Q: What does TASK give for Si-site C near the boundary between SiO2 and polar-face 4H-SiC (3.2 Å into the 4H-SiC from interface 1, the Si face, (0001), of 4H-SiC against SiO2, at a site bonded to 4 C) (remark: one site in one model; the same calculation in HSE06 missed its lab check)?
A: The effective correlation energy U (charge 0) is 3.31 eV.

Q: What does HSE06 give for N_O in low-density a-InGaZnO4 (4.75 g/cm³) (at an O site originally bonded to Ga at 1.82 Å, In at 2.15 Å, In at 2.16 Å) (remark: a learned potential made the glass; not checked against measurements, and a related check on crystals missed; a single hole may be bound too weakly; one site in one model)?
A: The effective correlation energy U is 1.05 eV.